Compound  System  Theory  Remark  Stable charge across the gap of β-Ga2O3 [e]
O monovacancy close to the am-Al₂O₃/beta-Ga₂O₃(-201) heterointerface  5.0 Å deep in the a-Al₂O₃ layer measured from interface 1, bonded to 3 Al  TASK  one site in one model; shallow levels aren't counted; a lower structure may be missing  2